A P-on-Si substitution in β-silicon nitride (-1 charge state, P relaxes to an interstitial-like position next to the vacated site) was studied in HSE06 (remark: its small supercell probably lowers the symmetry), where its shortest P–N distance among the neighbors of P and of its initial site equals 1.71 Å, its P–N stretching force constant for the nearest N among the neighbors of P and of its initial site equals 15.3 eV/Å², its P–N distance for the 2nd to 3rd nearest N atoms among the neighbors of P and of its initial site equals 1.76 Å, its P–N stretching force constant for the 2nd to 3rd nearest N atoms among the neighbors of P and of its initial site equals 11.2 eV/Å², its d(P–N) for the 4th closest N atom among the neighbours of P and of its initial site equals 3.22 Å and its k_stretch(P–N) for the 4th closest N to P among those adjacent to it or to its initial site equals -0.9 eV/Å².
Within PBEsol, a P-on-B substitution in cubic boron nitride (space group F-43m, No. 216) (+1 charge state with 1 unpaired e⁻) is found to have an interatomic separation r(P-N) for the 3 N atoms closest to P of 1.65 Å, a spring constant along the P–N axis for each of the 3 nearest N atoms of 23.2 eV/Å², a P–N distance (4th nearest N atom) of 1.74 Å and a k_stretch(P–N) for the 4th nearest N of 10.4 eV/Å².